DFT results

1. MnAl2Te4 (space group I-42m), +2.25% shear strain between [001] and [110]: r²SCAN+rVV10 net magnetization 0.0 μB/atom
2. MgCdZnO3 (space group P3m1), +1.5% uniaxial strain along [1-100]: DFT-PBEsol strain energy 0.713 meV/atom, applied uniaxial stress (σ > 0 for tension) 1.326 GPa
3. cubic CaPd₇ (space group Fm-3m): DFT-PBEsol DOS within ~0.2 eV of EF 1.361 states/eV per atom, Voigt–Reuss–Hill shear modulus 50.12 GPa, Young's modulus (Voigt–Reuss–Hill average) 136.2 GPa, elastic modulus C11 198.7 GPa, elastic modulus C12 141.2 GPa, elastic modulus C44 72.75 GPa
4. Ag3AuSe2 (space group R32): DFT-PBEsol hole effective mass mh* harmonically averaged over directions 0.698 m_e, Voigt–Reuss–Hill shear modulus 5.41 GPa, Young's modulus (Voigt–Reuss–Hill average) 15.71 GPa, elastic modulus C11 85.77 GPa, elastic modulus C12 69.65 GPa
5. monoclinic niobium diphosphide (space group C2/m): DFT-HSE06 calculated E_gap 0.0 eV
6. Ti3Ir (space group Fm-3m): MACE-MPA-0 (machine-learned potential) (remark: without LO-TO splitting) highest Γ-point phonon frequency 217 1/cm
7. monoclinic Na₂CaSnSTe₃ (space group Cm), +3% (100) biaxial strain: DFT-r2SCAN cell volume per atom 38 Å³ per atom
8. monoclinic ordered PbCdSe₀.₅S₀.₅Te (space group Pm): PET-MAD-S 1.6 (machine-learned potential) Voigt–Reuss–Hill shear modulus 14.70 GPa, Young's modulus (Voigt–Reuss–Hill average) 39.54 GPa, polycrystalline Poisson's ratio ν (Hill average) 0.345, aggregate compressional wave velocity VP 2.896 km/s, shear sound speed (polycrystalline) 1.409 km/s, Debye temperature from elastic constants 154.9 K
9. rhombohedral Lu₂BiTe (space group R-3m): DFT-r2SCAN cell volume per atom 29 Å³ per atom
10. PdNiF6 (space group R-3): DFT-HSE06 net magnetization 0.2 μB/atom; vs experimental value: saturation moment per atom = 0.177 μB (LiSbF6 type, 4.2 K, magnetization vs 1/H)
11. trigonal SrCaNCl (space group P-3m1): PET-OMat-S (machine-learned potential) cell volume per atom 21 Å³ per atom
12. Hf2MnRu (space group Fm-3m): PET-OMat-S (machine-learned potential) formation enthalpy -0.5 eV/atom
13. hexagonal ordered Zn₂PdGa₀.₅Al₀.₅ (space group P-6m2): SevenNet-l3i5 (machine-learned potential) elastic modulus C44 12.82 GPa, polycrystalline Poisson's ratio ν (Hill average) 0.414, aggregate compressional wave velocity VP 4.341 km/s, shear sound speed (polycrystalline) 1.666 km/s, Debye temperature from elastic constants 223.9 K
14. trigonal BaCo₂F₆ (space group P-31m), +2.4% uniaxial deformation along [11-20]: LDA+SOC calculated E_gap 0.0 eV
15. LiSrCuF6 (space group P312): DFT-r2SCAN formation enthalpy -2.9 eV/atom
16. monoclinic GaBiS₂ (space group P2/c): DFT-PBEsol cell volume per atom 22 Å³ per atom
17. orthorhombic WNbS₂Se₂ (space group Amm2): BEEF-vdW DOS within ~0.4 eV of EF 0.486 states/eV per atom
18. Ag3InAl6 (space group P-3m1): DFT-r2SCAN cell volume per atom 17 Å³ per atom
19. cubic Na₂Rh (space group Fm-3m), at 3 GPa: DFT-PBEsol (remark: doubtful; without LO-TO splitting) highest Γ-point phonon frequency 196 1/cm
20. orthorhombic ordered Ba₀.₅Sr₀.₅ZnO₂ (space group Pmn2₁): rigid-ion Morse (force field) Voigt–Reuss–Hill shear modulus 38.98 GPa, Young's modulus (Voigt–Reuss–Hill average) 102.3 GPa, highest Γ-point phonon frequency of the simulation cell 757.1 1/cm, ΔE_mix vs. Pnma SrZnO₂ and Pnma BaZnO₂ 7.054 meV/atom, polycrystalline Poisson's ratio ν (Hill average) 0.312, aggregate compressional wave velocity VP 4.914 km/s
21. monoclinic ordered Mg₀.₂₅Hg₀.₇₅S₀.₂₅Se₀.₅Te₀.₂₅ (space group Cm), +1.2% (100) biaxial strain: SevenNet-l3i5+D3(BJ) (machine-learned potential) strain energy 1.745 meV/atom, average in-plane stress (tensile positive) 0.798 GPa
22. delafossite LaCuO₂, +2.4% (0001) biaxial strain: SCAN+rVV10 calculated E_gap 2.6 eV
23. tetragonal Zr₂NiIn (space group P4/mmm): DFT-PBEsol formation enthalpy -0.4 eV/atom
24. K2Li2HfTe4 (space group C222): DFT-PBEsol (remark: without LO-TO splitting) highest Γ-point phonon frequency 375 1/cm